Computed values

HfSe2S (space group #11), (001)-oriented surface, terminated by 2 Se, with Hf beneath, from the bulk band edges / r2SCAN+rVV10 / ionisation energy: 5.78 eV
RbOH·H2O (space group #36), barium replacing rubidium, in the growth limit that most favours this defect / r2SCAN with HSE06 band edges / formation energy at the VBM for charge state +1: -2.62 eV / formation energy at the VBM for charge state 0: 3.37 eV